Calculated properties

We ran B2GP-PLYP-D3(BJ)//ωB97X-D3(BJ) on the gas-phase dissociative ionization e⁻ + MoCl(PMe3)2 → Mo(PMe3)2 + Cl⁺ + 2 e⁻ (remark: not checked against measurements) and found that its reaction threshold energy from thermochemistry at 0 K is 17.94 eV.
When a freestanding (110)-oriented rutile TiO₂ (P42/mnm) film 4 cation layers thick (2 by 1 cell, each surface having taken up 5 H₂O for every 38 Å²) is calculated with PBEsol on r2SCAN+rVV10 geometries (remark: the same calculation in r2SCAN+rVV10 missed its lab check), the specific surface energy (mean of both faces, relative to the crystal and free H2O at 0 K) is -1.1 J m⁻² and the reaction energy per H₂O taken up by the bare film (negative if exothermic) is -0.757 eV.
When the gas-phase reaction Al(CH3CH(CH2)CH3)2(dmap) → Al(CH3CH(CH2)CH3)2 + dmap (dmap: 1-dimethylamino-2-propoxide) is calculated with r2SCAN-D4//PBE0-D3(BJ) (remark: not checked against measurements), the reaction enthalpy at 298 K is 528.4 kJ/mol.
When substitutional selenium on the oxygen site (Se_{O}) in monoclinic hafnia (#14) (O site surrounded by 3 Hf atoms averaging 2.08 Å away, m_tot(q = +2) = 0 μB, m_tot(q = +1) = 1 μB) is calculated with DFT-HSE06 (remark: it has rearranged away from the named sites; one charge is never the lowest (negative U); the host also self-traps holes; such barriers missed their lab check, and real ones can be far lower), the classical barrier to hole trapping by the defect in charge state +1, from configuration-coordinate curves is 0.09 eV and the activation barrier for capture of a hole at charge +1, Marcus model is 0.04 eV.
We ran ωB97M-V//ωB97X-D3(BJ) on the gas-phase ion-pair formation e⁻ + ZrCl2(OtBu) → ZrCl2⁻ + OtBu⁺ (rearranged) + e⁻ (remark: not checked against measurements) and found that its reaction threshold energy from thermochemistry at 0 K is 9.67 eV.
When a single Nb-for-W substitution in the uppermost atomic plane of W(110) is calculated with rev-vdW-DF2 (remark: this method missed its lab check on pure metals), the substitutional energy of Nb at the W site (μ_Nb and μ_W from the pure solids) is -0.71 eV and the seg. energy (ref. like site at depth 4.4 Å, negative favors this site) is -0.32 eV.
When the reaction aniline → NHPh* + H* (by N-H scission) on Ir(111) (clean surface) (lateral cell area: 1.02 nm²) is calculated with r2SCAN+rVV10, the Bader atomic charge of the Ir atom taking part in the reaction, at the transition state is 0.17 e, the Bader atomic charge of the N atom taking part in the reaction, at the transition state is -1.02 e and the Bader atomic charge of the H atom taking part in the reaction, at the transition state is 0.18 e.
We ran RPBE//rev-vdW-DF2 on SiH₂N(CH₃)₂/Mo(111) (remark: the same calculation in rev-vdW-DF2 missed its lab check) and found that its formation energy w.r.t. CH₄(g) + NH₃(g) + SiH₄(g) + H₂(g) is -0.09 eV.